Compound; Space group; Case; Functional; Remark; Result
clean (110) face of InP; -; neutral S atom on P's site, 1.47 nm² cell; r²SCAN+rVV10; -; "average distance from the sulfur atom in the uppermost atomic layer to the host atoms bonded to it 2.57 Å; avg. S-host bond length (S in atomic layer 2) 2.63 Å; mean S–host bond length d_avg at a site in the third atomic layer 2.66 Å; average S bond length to host neighbours, 4th atomic layer 2.64 Å; average S–host bond length for S in the sixth atomic layer 2.62 Å"
amorphous In-Ga-Zn-O (In:Ga:Zn = 1:3:6); -; "O atom (bonded to 1 In, 2 Ga and 1 Zn; 2.58 Å from the defect) at an O vacancy (charge 0; the missing O was bonded to 1 Ga and 3 Zn; nearest metals Zn at 1.7 Å, Zn at 1.7 Å, Zn at 1.9 Å, Ga at 2.1 Å and Ga at 3.3 Å)"; HSE06 on r²SCAN geometries; "such values missed their lab check; a learned potential made the glass"; ¹⁷O quadrupolar coupling constant C_Q 4.83 MHz
baddeleyite (zirconia); -; Nb substituting for Zr paired with Y substituting for Zr, in its lowest form at each charge; r²SCAN; "its two charges lie on unlike sites or axes; not checked against measurements"; "charge-state transition level (0/-) referenced to the VBM 3.42 eV; shift per unit pressure of the (0/-1) defect level measured from the valence band edge, ET − EV 16 meV/GPa; rate of change with pressure of EC − ET for the (0/-1) level -15 meV/GPa"
clean Cu(111); -; "N atom (in C2H5N; bonded to 2 C, and to Cu of the surface) of the adsorbed product of the step NMe2* → MeN=CH2* + H* (earlier: NMe2 is adsorbed alone), coverage 1.14 per nm²"; r²SCAN on r²SCAN+rVV10 geometries; the product may have lower forms; "ground-state QTAIM charge of N -1.25 e; Bader charge of N with the core hole (hole charge included) -1.22 e; Bader electrons gained by the adsorbate upon core-hole creation (overestimates the charge transfer) 0.89"
anatase titanium dioxide; I4₁/amd, #141; Al substituting for Ti paired with F substituting for O, charge +1, spin 1/2, about C1 symmetry, nucleus: F with 1 Al at 1.90 Å and 2 Ti at 2.12 to 2.29 Å, part of the defect, 2.6 Å from the atom with the most spin; HSE; a lower, rearranged state exists; "net unpaired spin inside the atomic Voronoi polyhedron 0.011 electrons; integrated p spin density inside the atomic PAW sphere 0.009 electrons"
cubic boron arsenide; F4̄3m, #216; antisite As on the B sublattice paired with interstitial H, charge 0, C3v symmetry, local vibrational mode: the highest of 2, mainly a stretch of As-H; RPBE at r²SCAN's lattice; -; harmonic frequency calculated in the 64-atom host supercell with one k-point 1715 1/cm
an extra Ag atom in hydrogenated amorphous silicon carbonitride (SiCN:H) with 21% H; -; mean over cells' lowest sites; HSE06 on r²SCAN geometries; "not checked against measurements; the glass is a bond-switching model; the guest binds to a flaw of the glass in some cells"; charge-state transition level (+/-) referenced to the VBM 2.03 eV
reaction Co(iPr-amd)2* → Co(iPr-amd)* + iPr-amd* on Si-terminated CoSi2(111) precovered with 6.1 H per nm²; -; 1.49 nm² cell, iPr-amd: N,N'-diisopropylacetamidinate; rev-vdW-DF2; "this method missed its lab check on clean surfaces' barriers; the barrier may be far too high, as the path may not begin at the reactant's lowest pose; a lower path may have been missed"; reaction barrier measured from the adsorbed reactant 0.63 eV
amorphous gallium zinc oxide with an atomic Ga:Zn ratio of 1:1; -; "Zn atom (bonded to 4 O; 3.94 Å from the defect) at interstitial H (charge +1; as a hydroxyl; nearest metals Ga at 2.4 Å, Zn at 2.4 Å, Ga at 2.7 Å, Ga at 2.7 Å and Zn at 2.9 Å)"; r²SCAN; "such values missed their lab check; a learned potential made the glass; includes a lasting rearrangement of the glass"; "zinc-67 quadrupolar coupling C_Q 25.0 MHz; EFG tensor asymmetry 0.80"
Mn_5 on clean TiC(100); -; unreacted with the surface; r²SCAN+rVV10; this method missed its lab check; relative energy of the upright or heaped isomer with respect to the flat-lying isomer 0.24 eV
amorphous Ga-Zn oxide (Ga:Zn = 5:1); -; "O atom (bonded to 2 Ga and 1 Zn; to 3 Ga without the defect; 3.93 Å from the defect) at interstitial H (charge -1; as H on metal; nearest metals Zn at 1.7 Å, Ga at 1.7 Å, Zn at 2.5 Å, Ga at 2.9 Å and Ga at 3.1 Å)"; LAK on r²SCAN geometries; "such values missed their lab check; a learned potential made the glass; usually not the lowest form at this charge; the sign means little, as η is near 1"; ¹⁷O quadrupolar coupling constant C_Q -3.64 MHz
carbon (C); Fd3̄m, #227; interstitial Ar, neutral, 1e20 defects/cm³; r²SCAN + T-matrix and Boltzmann transport; this method missed its lab check; "average phonon-defect scattering rate at 4 THz 0.75 ns⁻¹; average phonon-defect scattering rate at 6 THz 7.1 ns⁻¹; average phonon-defect scattering rate at 8 THz 220 ns⁻¹; average phonon-defect scattering rate at 12 THz 140 ns⁻¹; average phonon-defect scattering rate at 16 THz 140 ns⁻¹; average phonon-defect scattering rate at 24 THz 140 ns⁻¹"
rutile tin dioxide; P4₂/mnm, #136; In substituting for Sn paired with Sb substituting for Sn, charge +1, spin 1/2, about Cs symmetry, nucleus: Sn with 6 O at 2.05 to 2.08 Å, 4.77 Å from the atom with the most spin, mean of 2 alike; r²SCAN on HSE06 geometries; the isotropic part lacks core polarization; "Fermi contact term of the ¹¹⁹Sn hyperfine interaction 28.7 MHz; anisotropic ¹¹⁹Sn hyperfine coupling constant b (A∥ = a + 2b) -0.40 MHz"
β-silicon nitride; P6₃/m, #176; Al substituting for Si paired with Ti substituting for Si, charge 0, spin 1/2, about C1 symmetry, nucleus: Si with 4 N at 1.72 to 1.77 Å, 1.77 Å from the atom with the most spin, the lower in isotropic coupling's size of 2 such; r²SCAN on HSE06 geometries; the isotropic part lacks core polarization; "Si-29 contact hyperfine constant 22.7 MHz; ²⁹Si dipolar hyperfine coupling T (A∥ = a_iso + 2T) 0.22 MHz"
single interstitial Mo atom in a-ZrO₂; -; charge +2, Fermi level at mid-gap, mean over cells' lowest sites; r²SCAN+rVV10 on r²SCAN geometries; "not checked against measurements; a learned potential made the glass; charge or spin leaves the guest in some cells"; "solution energy referenced to bulk Mo 0.45 eV; E_sol vs. isolated Mo atom -5.53 eV"
indium arsenide (InAs); -; H substituting for As, charge +2, H relaxed off the site, like an interstitial beside a vacancy; PBEsol (partly with r²SCAN force constants) + T-matrix; "not checked against measurements; the defect's scattering is probably a little low; a charged defect's resonance can depend on the cell's size; the host's gap nearly or wholly closes in this functional"; f_res,min from the phonon scattering phase shifts, sharp or broad resonance 1.2 THz
Zr_W in WSi₂(112) (tetragonal, Si-terminated, site depth 5.1 Å); -; -; rev-vdW-DF2; -; "vertical position of Zr above the clean surface's outermost atoms -5.07 Å; Zr displacement from the ideal lattice site 0.04 Å; d_min(Zr–Si) 2.66 Å; d_min(Zr–W) 3.21 Å; q_Bader(Zr) 1.15 e; Δr_max (host atoms) 0.15 Å"
diethylzinc (DEZ) adsorbed on a bare Re(0001) slab; -; coverage 0.95 per nm², reacted: split into ZnC2H5 (on Re) and C2H5 (on Re), 1 Zn-C bond opened; r²SCAN+rVV10; -; "net Bader charge on the adsorbate's original atoms -0.31 e; ΔΦ -0.75 eV"
gas-phase ion-pair formation e⁻ + Mo(NtBu)(NMe2) → Mo(NtBu)⁻ + NMe2⁺ (rearranged) + e⁻; -; -; B2GP-PLYP-D3(BJ)//ωB97X-D3(BJ); "not checked against measurements; spin-contaminated"; thermochemical threshold at 0 K 8.78 eV
the reaction CHOH* → CH* + OH* on Rh(100); -; -; harmonic transition-state theory on optB88-vdW//rev-vdW-DF2; the same calculation in rev-vdW-DF2 missed its lab check on barriers; "decadic logarithm of the forward rate coefficient in s⁻¹ at 200 °C 8.5; decadic logarithm of the forward rate coefficient in s⁻¹ at 300 °C 9.2; decadic logarithm of the forward rate coefficient in s⁻¹ at 400 °C 9.7; log10 of the reverse rate constant in s⁻¹ at 300 °C, per site at unit coverages 1.1"
2H-molybdenum disulfide; P6₃/mmc, #194; N substituting for S paired with Re substituting for Mo, 2H polytype, at the measured lattice, charge 0, Cs symmetry, local vibrational mode: the 2nd highest of 4; r²SCAN; -; "kinetic energy distribution (KED) fraction for the N atom in the defect 0.92; fraction of the mode's kinetic energy on a Mo atom 2.03 Å from the defect's N atom (larger fraction of 2 such atoms) 0.03; squared amplitude of the normalised mass-weighted eigenvector on a Mo atom 2.03 Å from the defect N, smaller of 2 such values 0.02; angle of the mode eigenvector to the crystallographic c axis at the defect's nitrogen atom 74 degrees"
the transition state of the gas-phase protolysis NbI5 + (CH3)2NNH2 → Nb(CH3N(CH3)NH)I4 + HI; -; singlet path; ωB97X-D3(BJ); -; "bond-forming H···I distance 2.14 Å; Mayer bond order of the forming H-I bond 0.45"
(001)-oriented silicon with a clean 2×1 surface; -; reaction GeH3C4H9(g) → GeH2C4H9* + H* (dissociative adsorption) at neighbouring atoms of two dimers in one row (bare Si and bare Si), 2.36 nm² cell; HSE06-D3(BJ)//r²SCAN+rVV10; "a state with two lone dangling bonds may have a lower, spin-polarized form; its k-points omit Γ, so the gap may be too wide"; calculated HOMO–LUMO gap of the thin slab with adsorbed reaction products (including surface states) 0.93 eV
amorphous In-Ga-Zn oxide (In:Ga:Zn = 2:3:1); -; "O atom (of a hydroxyl; neighbours Ga at 2.03 Å (which has 6 O), Zn at 2.12 Å (5 O), In at 2.20 Å (6 O); H at 1.008 Å; 1.01 Å from the defect) at interstitial H (charge -1; as a hydroxyl; nearest metals Zn at 2.3 Å, Zn at 2.4 Å, In at 2.6 Å, Ga at 2.6 Å and Ga at 2.7 Å)"; r²SCAN; "not checked against measurements; a learned potential made the glass; metals trap two of the electrons, and in HSE06 such forms are almost never as stable as charge +1; includes a lasting rearrangement of the glass; without the cell's charged background, about 0.2 eV higher per unit of positive charge; with the core hole its sign may differ"; "initial-state O 1s core-level shift (CLS) from the mean O binding energy in the defect-free film 0.21 eV; defect-induced initial-state shift in the O 1s binding energy of the same atom 0.78 eV"